Simulation summary

compound & symmetry & functional & plasma energy of the free electrons [eV] \\
\hline
LuNiSn4 & Cmcm & r2SCAN, from the optical spectrum & 4.31 \\